First-principles data

| compound | space group | theory | result |
|---|---|---|---|
| CoCaSr3O6 | #167 | r²SCAN+U and HSE06 | vibrational frequency with the highest IR intensity 461 cm^-1; IIR of the strongest band 1691 km/mol; sum of IR intensities 6949 km/mol; largest ωLO among the polar modes 592 cm^-1 |
| K2GeI6O18 | #148 | HSE | electronic dielectric constant 3.71; refr. index 1.93; double refraction 0.010; sub-bandgap reflectance 0.100; electronic contribution to the polarizability 46.4 Å³ per formula unit |